Calculated properties

Calculations on the reaction RuCpEt(CO)2 → Ru(C5H5)Et(CO)* + CO* (RuCpEt(CO)2 = dicarbonyl(cyclopentadienyl)(ethyl)ruthenium) at a full inhibitor layer of bis(dimethylamino)dimethylsilane (bound by SiMe2(NMe2)2 → SiC4H12N* + C2H6N*; 1.1 per nm²), less one molecule per cell, on bare (100) face of TiN (1.78 nm² cell) with r²SCAN+rVV10 (remark: an unconfirmed saddle; other bonds change too) yield a Bader atomic charge of the Ti atom taking part in the reaction, at the transition state of 1.84 e, a Bader atomic charge of the Ru atom taking part in the reaction, at the transition state of 0.61 e and a Bader atomic charge of the C atom taking part in the reaction, at the transition state of 0.74 e.